LiAlTiO4 (P4322) / r2SCAN+U+rVV10 / E_f -3.1 eV atom⁻¹
ZrSnO4 (Cmmm) / r2SCAN / E_f -2.8 eV atom⁻¹
Nb3N2 (R-3c) / r2SCAN+rVV10 / E_f -1.2 eV atom⁻¹
Pt2AsSe (P-6m2) / r2SCAN+rVV10 / E_f -0.2 eV atom⁻¹
Rb2HgSnTe4 (I-42m) / r2SCAN / E_f -0.7 eV atom⁻¹
Sm3Co6Sn5 (Immm) / PBEsol / E_f -0.4 eV atom⁻¹
HgSnAs2 (I-42d) / r2SCAN+rVV10 / E_f 0.0 eV atom⁻¹
Hg2BeTe3 (Cmc21) / r2SCAN / E_f -0.3 eV atom⁻¹
ordered BeSiAs1.5P0.5 (C2) / r2SCAN+rVV10 / E_f -0.3 eV atom⁻¹
Zr3Ru (I-42m) / r2SCAN / E_f -0.3 eV atom⁻¹
stannite-type Cu2HgSnTe4 / r2SCAN+rVV10 / E_f -0.2 eV atom⁻¹
Dy5Ru2Bi (I4/mcm) / r2SCAN / E_f -0.6 eV atom⁻¹
Cs2Li2As (I4/mmm) / rev-vdW-DF2 / E_f -0.4 eV atom⁻¹
Ge2Te3 (P1) / r2SCAN+D4 / E_f 0.0 eV atom⁻¹
Y6VO12 (R-3) / r2SCAN / E_f -3.5 eV atom⁻¹
SrLa4Si3O13 (P63) / r2SCAN / E_f -3.6 eV atom⁻¹